| formula | space group | functional | density of states at the Fermi level with spin-orbit coupling [per eV per atom] |
|---|---|---|---|
| Au5 Ge1 Mg1 | P4/mmm, no. 123 | DFT (r2SCAN) | 0.35 |
| La2Pd6SbP | Pmmn | DFT (r2SCAN) | 0.38 |